First-principles data

We ran AM05 on Sr$_{2}$BiFeO$_{6}$ (Fm-3m) (remark: not the ground state) and found that its density of states within about 0.2 eV of the Fermi level is 0.328 states/eV per atom, its spin polarisation near the Fermi level is -89.03 % and its largest spin moment on one atom is 2.458 μB.

When Ag$_{6}$GaSb (P-6m2) is calculated with PBE, the density of states within about 0.2 eV of the Fermi level is 0.274 states/eV per atom.

We ran PBE on BST50 (P4/mmm) (-1.5% axial strain in the [001] direction) and found that its mean electron mass is 0.59 m_e.

We ran B3LYP on NaCa2Ta3O10 (P4/mmm) and found that its calculated band gap is 4.0 eV.

When KZnVF$_{6}$ (Imma) is calculated with PBE+U, the net moment is 0.2 μB/atom.

When Cd$_{10}$SSe$_{9}$ (Cm) (sheared by +1.5% between the [010] and [100] axes) is calculated with r²SCAN, the hole mass (harmonic mean over directions) is 0.270 m_e.

When PdNiSi2 (Pmn21) (-3.6% biaxial strain in the (010) plane) is calculated with PET-OMAD-S (machine-learned potential), the energy relative to the unstrained cell is 23.28 meV/atom and the mean in-plane stress, positive in tension is -8.227 GPa.

When PtNi$_{3}$Ge$_{4}$ (Pm) is calculated with rSCAN, the density of states within about 0.2 eV of the Fermi level is 0.307 states/eV per atom.

When an isolated sheet of molybdenum ditelluride (in-plane ε$_{xx}$ = ε$_{yy}$ = +1.2%) is calculated with PBEsol, the lowest optical phonon at the zone centre (negative if imaginary) is 117.3 cm⁻¹.

We ran LDA on ScYAlN$_{3}$ (P3m1) (in the unit cell of ScInAlN$_{3}$) and found that its density of states within about 0.2 eV of the Fermi level is 0.011 states/eV per atom.

We ran PBEsol on Sr$_{2}$ZrRuO$_{6}$ (C2/m) (+1% axial strain in the [100] direction) and found that its calculated band gap is 0.0 eV.

When Mn2Fe2PtNi5 (P4mm) (+0.5% uniaxial strain along [001]) is calculated with PBE, the volume is 12 Å³/atom.

We ran PBE on AlInN2 (P3m1) (remark: without LO-TO splitting) and found that its top optical phonon is 689 cm-1.

We ran BLYP on Cd$_{2}$Mg$_{3}$Se$_{2}$Te$_{3}$ (Cm) and found that its calculated band gap is 1.4 eV.

We ran PET-OMat-S (machine-learned potential) on LaIn$_{2}$N$_{3}$ (P-3m1) (in the unit cell of LaSc$_{2}$N$_{3}$) and found that its bulk modulus is 184 GPa.

When MgPt$_{2}$ (Fd-3m) is calculated with r²SCAN, the calculated band gap is 0.0 eV.